FeS (P-6m2) was studied in PBEsol (remark: not the ground state), where its orbital magnetic moment of the most magnetic element equals 0.038 μ_B.
KB2AsO6 (R-3) was studied in PBEsol, where its average volume per atom equals 11.6 A^3/atom.
Co<sub>3</sub>WMn (Cc) was studied in PET-OMat-S (machine-learned potential), where its enthalpy of formation equals 0.09 eV per atom.
Within SevenNet-l3i5 (machine-learned potential), In<sub>4</sub>Sr<sub>3</sub>O<sub>9</sub> (R32) is found to have a modulus of rigidity (Hill average) of 38.90 GPa, a VRH Young's modulus of 104.6 GPa, an elastic stiffness constant C<sub>11</sub> of 187.1 GPa, an elastic stiffness constant C<sub>12</sub> of 93.39 GPa, an elastic stiffness constant C<sub>13</sub> of 58.27 GPa and an elastic stiffness constant C<sub>33</sub> of 213.9 GPa.